First-principles data

When TiTaIn2 in P4/mmm is calculated with r2SCAN, the magnitude of e²qQ/h at the Ta site is 1546 MHz, the highest zero-field quadrupole resonance frequency of the Ta nuclei is 331 MHz, the electric field gradient (EFG) Vzz at indium nuclei is -13.2 ×10²¹ V/m², the In-site field-gradient asymmetry parameter is 0.00, the magnitude of e²qQ/h at the In site is 247 MHz and the highest zero-field quadrupole resonance frequency of the In nuclei is 41.2 MHz.
When lithium indium double molybdate (LiInMo2O8) in C2/c is calculated with r2SCAN, the magnitude of e²qQ/h at the In site is 89.4 MHz, the highest zero-field quadrupole resonance frequency of the In nuclei is 14.5 MHz, the electric field gradient (EFG) Vzz at molybdenum nuclei is 10.0 ×10²¹ V/m², the Mo-site field-gradient asymmetry parameter is 0.82, the magnitude of e²qQ/h at the Mo site is 5.34 MHz and the highest zero-field quadrupole resonance frequency of the Mo nuclei is 1.46 MHz.
When Zr2Co5AlB2 in P4/mbm is calculated with r2SCAN, the magnitude of e²qQ/h at the Al site is 3.69 MHz, the highest zero-field quadrupole resonance frequency of the Al nuclei is 1.11 MHz, the electric field gradient (EFG) Vzz at boron nuclei is -0.16 ×10²¹ V/m², the B-site field-gradient asymmetry parameter is 0.99, the magnitude of e²qQ/h at the B site is 0.158 MHz and the highest zero-field quadrupole resonance frequency of the B nuclei is 0.091 MHz.
When Ru2ZnAl3 in P4/mmm is calculated with r2SCAN, the magnitude of e²qQ/h at the Zn site is 19.6 MHz and the highest zero-field quadrupole resonance frequency of the Zn nuclei is 5.87 MHz.
When CsRb2SrBr5 in Immm is calculated with r2SCAN+rVV10, the magnitude of e²qQ/h at the Rb site is 9.18 MHz, the highest zero-field quadrupole resonance frequency of the Rb nuclei is 4.65 MHz, the electric field gradient (EFG) Vzz at strontium nuclei is 1.69 ×10²¹ V/m², the Sr-site field-gradient asymmetry parameter is 0.31, the magnitude of e²qQ/h at the Sr site is 12.5 MHz and the highest zero-field quadrupole resonance frequency of the Sr nuclei is 2.07 MHz.
We ran r2SCAN+rVV10 on K2OsO2Br4 in I4/mmm and found that its magnitude of e²qQ/h at the O site is 5.86 MHz, its highest zero-field quadrupole resonance frequency of the O nuclei is 1.76 MHz, its electric field gradient (EFG) Vzz at bromine nuclei is 42.5 ×10²¹ V/m², its Br-site field-gradient asymmetry parameter is 0.03, its magnitude of e²qQ/h at the Br site is 317 MHz and its highest zero-field quadrupole resonance frequency of the Br nuclei is 159 MHz.
When ScNbSnC in P63mc is calculated with r2SCAN, the magnitude of e²qQ/h at the Nb site is 9.76 MHz, the highest zero-field quadrupole resonance frequency of the Nb nuclei is 1.63 MHz, the electric field gradient (EFG) Vzz at tin nuclei is -30.9 ×10²¹ V/m², the Sn-site field-gradient asymmetry parameter is 0.00, the electric field gradient (EFG) Vzz at carbon nuclei is -0.05 ×10²¹ V/m² and the C-site field-gradient asymmetry parameter is 0.00.
We ran r2SCAN on ScMn2Si2 in I4/mmm and found that its magnitude of e²qQ/h at the Mn site is 18.1 MHz, its highest zero-field quadrupole resonance frequency of the Mn nuclei is 5.42 MHz, its electric field gradient (EFG) Vzz at silicon nuclei is 0.63 ×10²¹ V/m² and its Si-site field-gradient asymmetry parameter is 0.00.
We ran r2SCAN on NaCr2RhO8 in C2/m and found that its magnitude of e²qQ/h at the Cr site is 8.12 MHz, its highest zero-field quadrupole resonance frequency of the Cr nuclei is 4.23 MHz, its electric field gradient (EFG) Vzz at rhodium nuclei is -3.75 ×10²¹ V/m² and its Rh-site field-gradient asymmetry parameter is 0.15.
We ran r2SCAN on ScTaRu2 in P4/mmm and found that its magnitude of e²qQ/h at the Ta site is 12.6 MHz, its highest zero-field quadrupole resonance frequency of the Ta nuclei is 2.71 MHz, its electric field gradient (EFG) Vzz at ruthenium nuclei is 0.64 ×10²¹ V/m², its Ru-site field-gradient asymmetry parameter is 0.00, its magnitude of e²qQ/h at the Ru site is 7.08 MHz and its highest zero-field quadrupole resonance frequency of the Ru nuclei is 2.12 MHz.
When MnZnB in Cmcm is calculated with r2SCAN, the magnitude of e²qQ/h at the Zn site is 9.49 MHz, the highest zero-field quadrupole resonance frequency of the Zn nuclei is 2.84 MHz, the electric field gradient (EFG) Vzz at boron nuclei is -0.53 ×10²¹ V/m², the B-site field-gradient asymmetry parameter is 0.32, the magnitude of e²qQ/h at the B site is 0.524 MHz and the highest zero-field quadrupole resonance frequency of the B nuclei is 0.266 MHz.
We ran r2SCAN on TaV2Ga in P4/mmm and found that its magnitude of e²qQ/h at the V site is 3.75 MHz, its highest zero-field quadrupole resonance frequency of the V nuclei is 0.803 MHz, its electric field gradient (EFG) Vzz at gallium nuclei is -4.61 ×10²¹ V/m², its Ga-site field-gradient asymmetry parameter is 0.00, its magnitude of e²qQ/h at the Ga site is 19.1 MHz and its highest zero-field quadrupole resonance frequency of the Ga nuclei is 9.53 MHz.
When Nb5Ru10ZnB4 in P4/m is calculated with r2SCAN, the magnitude of e²qQ/h at the B site is 0.236 MHz and the highest zero-field quadrupole resonance frequency of the B nuclei is 0.122 MHz.
When Sc3Mg2Zr in P4/mmm is calculated with r2SCAN, the magnitude of e²qQ/h at the Zr site is 14.3 MHz and the highest zero-field quadrupole resonance frequency of the Zr nuclei is 4.30 MHz.
We ran r2SCAN+rVV10 on Tl2LaBiSe4 in P2/m and found that its magnitude of e²qQ/h at the Bi site is 54.1 MHz and its highest zero-field quadrupole resonance frequency of the Bi nuclei is 8.54 MHz.
We ran r2SCAN+rVV10 on C17H17N3OS in P-1 and found that its magnitude of e²qQ/h at the S site is 27.1 MHz and its highest zero-field quadrupole resonance frequency of the S nuclei is 14.4 MHz.
We ran r2SCAN on SrGaTeO6 in P-31c and found that its magnitude of e²qQ/h at the Ga site is 6.69 MHz, its highest zero-field quadrupole resonance frequency of the Ga nuclei is 3.35 MHz, its electric field gradient (EFG) Vzz at tellurium nuclei is 2.05 ×10²¹ V/m², its Te-site field-gradient asymmetry parameter is 0.00, its electric field gradient (EFG) Vzz at oxygen nuclei is 7.81 ×10²¹ V/m² and its O-site field-gradient asymmetry parameter is 0.92.
We ran r2SCAN on Ti2ZnC in R-3m and found that its magnitude of e²qQ/h at the Zn site is 25.2 MHz, its highest zero-field quadrupole resonance frequency of the Zn nuclei is 7.56 MHz, its electric field gradient (EFG) Vzz at carbon nuclei is 0.19 ×10²¹ V/m² and its C-site field-gradient asymmetry parameter is 0.00.
We ran r2SCAN on Nb2CuC MAX phase and found that its magnitude of e²qQ/h at the Cu site is 33.5 MHz, its highest zero-field quadrupole resonance frequency of the Cu nuclei is 16.8 MHz, its electric field gradient (EFG) Vzz at carbon nuclei is -0.04 ×10²¹ V/m² and its C-site field-gradient asymmetry parameter is 0.00.
When La2MnPd3Sn4 in P-4m2 is calculated with r2SCAN, the magnitude of e²qQ/h at the Mn site is 8.05 MHz and the highest zero-field quadrupole resonance frequency of the Mn nuclei is 2.42 MHz.
We ran r2SCAN on HfMnGa2 in P4/mmm and found that its magnitude of e²qQ/h at the Mn site is 54.6 MHz, its highest zero-field quadrupole resonance frequency of the Mn nuclei is 16.4 MHz, its electric field gradient (EFG) Vzz at gallium nuclei is 7.69 ×10²¹ V/m², its Ga-site field-gradient asymmetry parameter is 0.88, its magnitude of e²qQ/h at the Ga site is 31.8 MHz and its highest zero-field quadrupole resonance frequency of the Ga nuclei is 17.8 MHz.
We ran r2SCAN+rVV10 on La6BiAs2Te3 in C2/m and found that its magnitude of e²qQ/h at the As site is 7.32 MHz and its highest zero-field quadrupole resonance frequency of the As nuclei is 4.04 MHz.
When TiNi2P2 in P-3m1 is calculated with r2SCAN, the magnitude of e²qQ/h at the Ni site is 10.9 MHz, the highest zero-field quadrupole resonance frequency of the Ni nuclei is 5.46 MHz, the electric field gradient (EFG) Vzz at phosphorus nuclei is 0.80 ×10²¹ V/m² and the P-site field-gradient asymmetry parameter is 0.00.
We ran r2SCAN on Sr2YbReO6 in Fm-3m and found that its magnitude of e²qQ/h at the O site is 1.22 MHz and its highest zero-field quadrupole resonance frequency of the O nuclei is 0.366 MHz.
We ran r2SCAN on CaMgPt2Ga2 in P-3m1 and found that its magnitude of e²qQ/h at the Mg site is 3.56 MHz, its highest zero-field quadrupole resonance frequency of the Mg nuclei is 1.07 MHz, its electric field gradient (EFG) Vzz at gallium nuclei is 9.82 ×10²¹ V/m², its Ga-site field-gradient asymmetry parameter is 0.00, its magnitude of e²qQ/h at the Ga site is 40.6 MHz and its highest zero-field quadrupole resonance frequency of the Ga nuclei is 20.3 MHz.
We ran r2SCAN on La2Pt6Sb in C2/m and found that its magnitude of e²qQ/h at the Sb site is 45.6 MHz and its highest zero-field quadrupole resonance frequency of the Sb nuclei is 12.9 MHz.
We ran r2SCAN+rVV10 on BaSr2Al2As4 in C2/m and found that its magnitude of e²qQ/h at the Sr site is 35.9 MHz, its highest zero-field quadrupole resonance frequency of the Sr nuclei is 5.92 MHz, its electric field gradient (EFG) Vzz at aluminum nuclei is -1.52 ×10²¹ V/m², its Al-site field-gradient asymmetry parameter is 0.14, its magnitude of e²qQ/h at the Al site is 5.41 MHz and its highest zero-field quadrupole resonance frequency of the Al nuclei is 1.62 MHz.
We ran r2SCAN on Rh3GaAl2 in P4/mmm and found that its magnitude of e²qQ/h at the Al site is 0.543 MHz and its highest zero-field quadrupole resonance frequency of the Al nuclei is 0.163 MHz.
When Ta2ZnGa2Al3 in P-4m2 is calculated with r2SCAN, the magnitude of e²qQ/h at the Zn site is 11.3 MHz and the highest zero-field quadrupole resonance frequency of the Zn nuclei is 3.38 MHz.
We ran r2SCAN+rVV10 on LiMgBr3 in C2/m and found that its magnitude of e²qQ/h at the Mg site is 1.63 MHz and its highest zero-field quadrupole resonance frequency of the Mg nuclei is 0.484 MHz.
We ran r2SCAN+rVV10 on Cs6BaI8 in R-3 and found that its magnitude of e²qQ/h at the Ba site is 3.43 MHz and its highest zero-field quadrupole resonance frequency of the Ba nuclei is 1.71 MHz.
We ran r2SCAN on Ca2ScRuO6 in P21/c and found that its magnitude of e²qQ/h at the Sc site is 3.35 MHz, its highest zero-field quadrupole resonance frequency of the Sc nuclei is 0.709 MHz, its electric field gradient (EFG) Vzz at ruthenium nuclei is -0.94 ×10²¹ V/m², its Ru-site field-gradient asymmetry parameter is 0.63, its magnitude of e²qQ/h at the Ru site is 10.5 MHz and its highest zero-field quadrupole resonance frequency of the Ru nuclei is 2.95 MHz.